crystal	space group	system	functional	remark	mean nearest-neighbour (NN) spacing [angstrom]	film thickness t from the outermost nuclear positions [angstrom]	closest atom–atom distance [angstrom]
Sc2NO	C2/c	(110) surface, 9.5 Å film	r2SCAN	-	2.109	8.639	2.000
MnPt3Sb8	R-3	(0001) surface, 11.1 Å film	PBEsol	not the ground state	2.662	9.581	2.605
rock-salt lead polonide	-	(110) face, 13.9 Å film	r2SCAN	-	3.148	12.34	3.131
tetragonal Ba8Mg	I4/mmm	(101) face, 9.0 Å film	r2SCAN	-	3.982	7.739	3.734